Calculated properties

Compound, System, Theory, Remark, Result
Al(CH3)2Br on Al-terminated D0₂₃-ZrAl3(110), -, rev-vdW-DF2, "some starts fell apart, so it may be short-lived", "shortest bond from adsorbate Al to surface Al 2.70 angstrom; shortest Al–Zr bond length between adsorbate and surface 2.89 angstrom; shortest Br–Al bond length between adsorbate and surface 2.53 angstrom; shortest C–Al bond length between adsorbate and surface 2.15 angstrom; intra-adsorbate Al–Br bond length 2.61 angstrom; r_max(Al–C), adsorbate-internal bonds 2.30 angstrom"
atomic Al adsorbed on Al-terminated RuAl(100) precovered with 14.9 Al per nm², 1.61 nm² cell, rev-vdW-DF2, the layer is metastable, shortest bond from adsorbate Al to surface Al 2.70 angstrom
"N,N'-dimethylacetamidinate complex Al(Me-amd)(CH3)2 adsorbed on the Al-terminated (100) surface of NiAl", "Me-amd: N,N'-dimethylacetamidinate", rev-vdW-DF2, "some starts fell apart, so it may be short-lived", "shortest bond from adsorbate Al to surface Al 2.54 angstrom; shortest C–Al bond length between adsorbate and surface 2.10 angstrom; shortest N–Al bond length between adsorbate and surface 2.00 angstrom; r_max(Al–C), adsorbate-internal bonds 2.35 angstrom; intra-adsorbate Al–N bond length 2.02 angstrom; r_max(C–N), adsorbate-internal bonds 1.54 angstrom"
AlH3(N(CH3)3) adsorbed on Al-terminated γ-TiAl(110) precovered with 8.8 Cl per nm², 1.37 nm² cell, rev-vdW-DF2, the surface itself rearranges; the layer rearranges into a lower form than its reference; an adsorbed state may be short-lived; it may split as it lands; the layer has a lower arrangement that the search missed; the search may have missed a lower arrangement of the layer; may include a further rebuilding of the surface; the layer is metastable, shortest bond from adsorbate Al to surface Al 2.82 angstrom; shortest H–Al bond length between adsorbate and surface 1.73 angstrom; intra-adsorbate Al–N bond length 2.06 angstrom; intra-adsorbate C–N bond length 1.49 angstrom; intra-adsorbate Al–H bond length 1.72 angstrom
Al(CH3)2 adsorbed on Al/Sc-terminated Al3Sc(111) precovered with 2.5 Me-amd per nm², "2.03 nm² cell, Me-amd: N,N'-dimethylacetamidinate", rev-vdW-DF2, -, "shortest bond from adsorbate Al to surface Al 2.70 angstrom; shortest Al–Sc bond length between adsorbate and surface 2.82 angstrom; shortest C–Sc bond length between adsorbate and surface 2.78 angstrom; r_max(Al–C), adsorbate-internal bonds 2.02 angstrom; r_max(C–H), adsorbate-internal bonds 1.11 angstrom"
Al(N(CH3)2)2(Me-amd) adsorbed on Al-terminated Ni2Al3(10-11), "Me-amd: N,N'-dimethylacetamidinate", rev-vdW-DF2, -, "shortest bond from adsorbate Al to surface Al 2.56 angstrom; shortest N–Al bond length between adsorbate and surface 2.00 angstrom; shortest C–Al bond length between adsorbate and surface 2.10 angstrom; r_max(Al–N), adsorbate-internal bonds 2.04 angstrom; r_max(C–N), adsorbate-internal bonds 1.52 angstrom; adsorbate C–C bond length 1.53 angstrom"
"AlH(CH3)2/Al3Ta(110) (Al-terminated, Al precoverage 17.2 nm⁻²)", slab cell with a surface area of 1.4 nm², rev-vdW-DF2, -, "shortest bond from adsorbate Al to surface Al 2.70 angstrom; shortest H–Al bond length between adsorbate and surface 1.75 angstrom; r_max(Al–C), adsorbate-internal bonds 1.98 angstrom; intra-adsorbate Al–H bond length 1.75 angstrom"
adsorbed Al(CH3)2 on the Al-terminated (001) surface of θ-CuAl2 with a 1-dimethylamino-2-propoxide (dmap) precoverage of 2.2 per nm², "1.83 nm² cell, dmap: 1-dimethylamino-2-propoxide", rev-vdW-DF2, the surface itself rearranges, shortest bond from adsorbate Al to surface Al 2.65 angstrom; intra-adsorbate Al–C bond length 2.02 angstrom; intra-adsorbate C–H bond length 1.10 angstrom